compound  case  functional  remark  ionization potential [eV]
GeSb₂Se₄  2D sheet  DFT (LDA)  doubtful  5.7
GeSe  2D sheet, uniaxial strain of +0.8% in the sheet plane, transverse to the shortest primitive vector  LAK  doubtful  6.3
ZrSSe  sheet, on the lattice of SnSSe  r²SCAN+rVV10  -  6.2
WSSe  2D sheet, biaxially strained in plane by +3.2%  DFT (PBEsol)  doubtful  5.1
VOBr  2D sheet, biaxially strained in plane by +4%  optB86b-vdW+U  -  6.5
NiRuCl₆  2D sheet, biaxially strained in plane by +0.5%  DFT (PBEsol)  -  6.3
SnS  2D sheet, biaxially strained in plane by -0.75%  DFT (r2SCAN)  doubtful: it relaxed to a cell whose proportions differ from the given one's by over 8%  5.0
Hf₆S₁₀TeSe  2D sheet, biaxially strained in plane by +2%  hybrid DFT (HSE06)  -  6.4
P₂SeS₂  2D sheet, keeping the As₂SeS₂ lattice  DFT (PBEsol)  -  6.0
HfSSe  2D sheet, keeping the PtSSe lattice  hybrid DFT (HSE06)  -  6.1
Ge₃Si₃P₄As₂  2D sheet, biaxially strained in plane by +2%  HSE06@PBE  doubtful  5.9
SiS₂  2D sheet, keeping the GeS₂ lattice  revPBE+D3(BJ)  -  5.5
GeS  2D sheet, keeping the GeSe lattice  hybrid DFT (HSE06)  -  5.4
BiSbSe₂Te  2D sheet, biaxially strained in plane by -2%  SCAN  -  5.7
Hf2SnS6  sheet  DFT (PBEsol)  -  6.5
ReVS₄  2D sheet, biaxially strained in plane by +1%  DFT (PBEsol)  -  5.7
TiBr₃  2D sheet, uniaxial Δa/a_0 = -0.75%, with a the shortest lattice vector  DFT (r2SCAN)  -  5.2
AuCuO4Br2  sheet  DFT (r2SCAN)  -  6.8
TlI  2D sheet  DFT (PBEsol)  -  5.1
Sn₂TiSe₆  2D sheet, uniaxial Δa/a_0 = +1.5%, with a the shortest lattice vector  hybrid DFT (HSE06)  -  6.2
ordered MoSe₀.₅Te₁.₅  2D sheet  DFT (PBE)  doubtful  5.1
SnSO₄  2D sheet  PW91  -  7.7
PbSb₂Se₂Te₂  2D sheet  DFT (LDA)  doubtful  5.6
ZnGeCl6  sheet  DFT (r2SCAN)  -  8.0